Compound; Space group; Theory; Compression modulus [GPa]
AgCu₃V₄O₁₂; Im-3, cubic; r2SCAN; 242
Nb₂FeB₂; P4/mbm, tetragonal; r2SCAN; 247
Cu₃GeTe₄; I-42m, tetragonal; r2SCAN+rVV10; 61
Au4SnBi; F-43m; r2SCAN; 105
Ca₂Pd₄SnSb₃; P-4m2, tetragonal; r2SCAN; 85
Nb₄O₅; P4₂/nmc, tetragonal; r2SCAN; 247
Mg₃CdTe₄; P-43m, cubic; r2SCAN+rVV10; 40
Ca₃InGa₂; P4/mmm, tetragonal; r2SCAN; 41